Simulation summary

Formula & Space group & Case & Theory & Remark & Calculated minimum vertical band gap [eV] \\
\hline
AgInAl2Te4 & I-4 & - & HSE & doubtful & 1.181 \\
ordered RbI$_{1.5}$Br$_{0.5}$ & C2/m, #12 & with the lattice vectors of K$_{2}$I$_{3}$Br & HSE & - & 3.009 \\